formula	symmetry	functional	calculated energy gap [eV]	measured
rutile GeO2	P4_2/mnm	hybrid DFT (HSE06)	2.71	optical gap = 5.35 eV (rutile, direct-allowed transition)